First-principles data

Crystal  Space group  System  Theory  Remark  Result
CaVO₃  -  (100)-oriented film, about 8 Å thick, with Se for the outermost O  HSE06  -  net magnetic moment 0.20 μB per atom
Ti₂NbRu₃  -  (110)-oriented film, about 9 Å thick ({110} on the underlying cubic axes), with Co for the outermost Ru  HSE06  -  work function 4.30 eV
Ga₂Al₃AsSb₄  Cm, #8  -  rMS-RPBEl  -  hole mass (harmonic mean over directions) 0.144 m_e
SrMg₂P₂(112̄0) surface  P3̄m1, #164  10.7 Å film  mBEEF  -  electron affinity 2.64 eV
SrMg₂Au(110) surface  Cmcm, #63  8.2 Å film  HSE06  doubtful: it includes the strain energy of another functional's geometry  surface energy 0.79 J/m²
BaCa₂P₂(101̄1) surface  P3̄m1, #164  14.5 Å film  r2SCAN+D3(BJ)-ATM+SOC  -  ionization potential 3.37 eV
α-quartz germanium oxide  P3₁21, #152  germanium-site phosphorus (PGe), 1 in 9  r2SCAN  -  lattice constant a 4.975 Å; lattice constant c 5.652 Å; mean distance from the doped site to its 4 nearest neighbours 1.545 Å; change in volume per atom 0.164 %
KAs₂  C2/m, #12  potassium-site barium (BaK), 1 in 12  SOGGA  doubtful: it includes the strain energy of another functional's geometry  substitution energy -0.46 eV
Ba₅AuAg₄(110) surface  P4/mmm, #123  5.6 Å film  HSE06  -  calculated band gap 0.00 eV
IrIn₅  I4/mcm, #140  -  optB88-vdW  -  density of states within about 0.4 eV of the Fermi level 0.368 states/eV per atom
Rh4Pt5Zn  P4/mmm  (110) surface, 3.9 Å film  r2SCAN+SOC  -  work function 5.42 eV
TiRhCu₂  I4/mmm, #139  -  r2SCAN  -  lattice constant a 3.575 Å; lattice constant c 8.148 Å; density 8.859 g/cm³; mean distance to the nearest neighbour 2.528 Å; shortest distance between two atoms 2.528 Å
beta-moly disilicide  -  silicon-site cadmium (CdSi), 1 in 18  PBEsol  -  substitution energy 2.31 eV
Ca₃InO(112̄0) surface  P6₃/mmc, #194  10.2 Å film  HSE06  -  density of states within about 0.2 eV of the Fermi level 0.483 states/eV per atom
Mg₆STe₅  C2/m, #12  -  PBEsol  -  bulk modulus 53 GPa
Ca₂CdSbBi  Cmc2₁, #36  neutral antimony antisite on the cadmium site (SbCd), 30-atom cell, from the pure elements  PET-OMat-S+D3(BJ) (machine-learned potential)  -  formation energy 1.36 eV